With rVV10, we obtain for CuAgBr2Cl2 in C2 (remark: not the ground state) an electronic density of states near the Fermi level (within about 0.4 eV) of 0.566 states/eV per atom, a spin polarisation of the electronic states near the Fermi level of 5.48 %, a highest phonon frequency at q = 0 for the cell used in the calculation of 276.9 1/cm, a largest atomic spin magnetic moment of 0.460 μB and a mixing enthalpy with respect to P2/m AgBrCl and P2/m CuBrCl of -3.112 meV atom⁻¹.

Calculations on Ta2NiAl3 in P63/mmc with rev-vdW-DF2 yield an electronic density of states near the Fermi level (within about 0.4 eV) of 0.455 states/eV per atom.

With r²SCAN, we obtain for W₂O₃ in #167 an electronic density of states near the Fermi level (within about 0.4 eV) of 0.099 states/eV per atom and a highest phonon frequency at q = 0 for the cell used in the calculation of 727.0 1/cm.

Calculations on Pt5S3Se5Te2 in P3m1 (-1% biaxial strain in the (0001) plane) with r²SCAN-L yield an electronic density of states near the Fermi level (within about 0.4 eV) of 0.239 states/eV per atom.